Calculated properties

AuAg (space group Pmma), (110) surface, 12.2 Å film
functional: DFT (PBEsol)
workfunction: 4.8 eV

monoclinic ordered Sr2Si0.5Ge0.5O4 (space group Pc)
functional: hybrid DFT (HSE06)
computed energy band gap: 5.8 eV

monoclinic ordered W0.2Mo0.8Se2 (space group Cm)
functional: r²SCAN+D3(BJ)
computed largest gap near E_F: 1.016 eV
computed energy gap between occupied and unoccupied states: 1.016 eV
measured: W0.2Mo0.8Se2 (alloy, P63/mmc): smallest direct gap = 1.55 eV (single crystal, 300 K, A exciton transition energy, exciton binding not added, piezoreflectance)

trigonal ordered Sn0.75Ge0.25S0.25Se1.75 (space group P3m1), As_Se center (site 6 of 7), sublattice concentration 1/21
functional: r²SCAN+D3(BJ)
ΔE_sub: 1.8 eV

Mg2RuGa (space group P63/mmc), (10-10) surface, 14.9 Å film
functional: r²SCAN+SOC
remark: doubtful: it includes the strain energy of another functional's geometry
surface energy γ: 1.6 J m⁻²

tetragonal intermetallic Mg4Pd3In (space group P4/mmm)
functional: DFT (PBEsol)
density of states within about 0.4 eV of the Fermi energy: 0.336 states/eV per atom

cubic CsRbLiCdF6 (space group F-43m)
functional: DFT (PBEsol)
remark: doubtful
density of states within about 0.4 eV of the Fermi energy: 0.781 states/eV per atom

monoclinic La6SbTe3S2 (space group C2/m), (010) surface plane, 6.5 Å thick film
functional: r²SCAN+SOC
workfunction: 2.3 eV